Q: What does an optimally tuned hybrid with spin-orbit coupling give for KLaTe₂ in R3̄m?
A: The calculated band gap is 2.5 eV.

Q: What does HSE06, with the vacuum from r2SCAN+rVV10 give for a (0001)-oriented LiBiMgCl₆ surface in P312 (against: GaAs)?
A: The ionisation energy by HSE06 is 8.26 eV and the electron affinity by HSE06 is 3.67 eV.

Task: estimate the VASP (RPBE) result for the −2%-strained Pt/Ru(0001) surface at 10000 Pa and 250 °C.
Answer: lowest exchange energy with the second layer 0.44 eV, barrier of O + H 0.95 eV, barrier of OH + H 0.55 eV and log10 of the cleaning time in seconds -2.39

Q: What does r2SCAN+rVV10 give for Li₂CdCl₄ in Pbam?
A: The net magnetic moment is 0.0 μB per atom.